Calculated properties

formula & space group & theory & remark & energy per atom referenced to the Pmna structure [meV per atom] \\
\hline
Sr2HfZrO6 & C2/m & PBE & doubtful: it includes the strain energy of another functional's geometry & 0.250 \\